When a Zn atom (neighbours O at 1.91, 2.06, 2.06 and 2.22 Å; H at 1.61 Å; nearest metal In at 2.94 Å; 1.61 Å from the defect) at interstitial H (charge 0; as H on metal; nearest metals Zn at 1.6 Å, In at 2.0 Å, Zn at 2.5 Å, Zn at 2.7 Å and Ga at 3.0 Å) in amorphous-phase InGaZnO₄ is calculated with HSE06 on r2SCAN geometries (remark: a learned potential made the glass; the structure isn't a minimum in HSE06; this form is never the stable one in HSE06), the local s spin magnetization inside the PAW sphere is -0.001 electrons, the p-orbital spin population in the atom's PAW sphere is -0.003 electrons and the d contribution to the atomic spin moment inside the PAW sphere is 0.088 electrons.